First-principles data

| Crystal | Space group | Theory | Result |
|---|---|---|---|
| Cu4 Ga1 Zn3 | Im-3m, cubic | r²SCAN | current spin polarization P (majority minus minority) 0.00 %; minimum plasma energy ħω_p over all directions 8.49 eV; plasma frequency maximized over polarization directions 8.49 eV; resistivity–mean free path product 9.1 10⁻¹⁶ Ω m²; product of bulk resistivity and mean free path along the most favourable axis 9.1 10⁻¹⁶ Ω m²; product of bulk resistivity and mean free path along the least favourable axis 9.1 10⁻¹⁶ Ω m² |
| Bi2 Li1 Mg2 | C2/m, monoclinic | r2SCAN+rVV10 | current spin polarization P (majority minus minority) 0.00 %; root-mean-square band velocity at E_F 12.52 10⁵ m/s; minimum plasma energy ħω_p over all directions 0.81 eV; resistivity–mean free path product 33.4 10⁻¹⁶ Ω m²; product of bulk resistivity and mean free path along the most favourable axis 11.4 10⁻¹⁶ Ω m²; product of bulk resistivity and mean free path along the least favourable axis 945.3 10⁻¹⁶ Ω m² |
| F12 In5 Na3 | Im-3, cubic | r2SCAN+rVV10 | current spin polarization P (majority minus minority) 0.00 %; root-mean-square band velocity at E_F 4.41 10⁵ m/s; minimum plasma energy ħω_p over all directions 2.43 eV; resistivity–mean free path product 37.3 10⁻¹⁶ Ω m²; product of bulk resistivity and mean free path along the most favourable axis 37.3 10⁻¹⁶ Ω m²; product of bulk resistivity and mean free path along the least favourable axis 37.3 10⁻¹⁶ Ω m² |
| SnSb2 | Cmmm | r2SCAN+rVV10 | current spin polarization P (majority minus minority) 0.00 %; root-mean-square band velocity at E_F 14.83 10⁵ m/s; minimum plasma energy ħω_p over all directions 9.85 eV; resistivity–mean free path product 7.6 10⁻¹⁶ Ω m²; product of bulk resistivity and mean free path along the most favourable axis 7.3 10⁻¹⁶ Ω m²; product of bulk resistivity and mean free path along the least favourable axis 7.8 10⁻¹⁶ Ω m² |